Calculated properties

formula  case  functional  remark  normal kinetic energy of HCl at 314.8 fs [eV]  normal kinetic energy of HCl at 383.8 fs [eV]
α-quartz SiO₂ (0001) face, 9.7 geminal silanols per square nanometre, after adding 4.2 HCl units per square nanometre  recoil ejection of HCl from the surface, single trajectory, 0.381 eV kick to the whole HCl along the outward normal, not covalently bound, H 0.93 Å below the topmost atom, 1.44 nm² surface cell at 0 K  r2SCAN molecular dynamics  may be off, as the trajectory didn't conserve energy well  0.12  0.08